Within r²SCAN, rhombohedral Li2MgBeN2 (space group No. 160) is found to have an electron effective mass m* of 0.38 m0.

monoclinic C2H8FN4O4P (space group No. 9) (-1.5% [001] uniaxial strain, lateral dimensions fixed) was studied in HSE06+D3, where its electron effective mass m* equals 3.16 m0.

Within PBEsol, orthorhombic Zn2PAs3 (space group No. 36) is found to have an electron effective mass m* of 0.35 m0.

Within BLYP, Ba2AlTaO6 (space group Fm-3m) is found to have an electron effective mass m* of 0.87 m0.